Calculated properties

an antiparallel bilayer of ZrSe2 on GaSe in AbbA CbA stacking (sites lettered from the bottom, anions in capitals, strained to a common lattice) was studied in LDA (remark: not checked against measurements), where its energy difference from the AbbA BaC stacking order equals -31.59 meV per unit cell, its d_int (distance between the layers' facing atomic planes) equals 2.878 Å, its potential step (top vacuum minus bottom vacuum) equals -137.8 mV, its interlayer shear mode (SM) frequency for rigid layers equals 18.9 cm^-1 and its rigid-layer LBM frequency equals 32.0 cm^-1.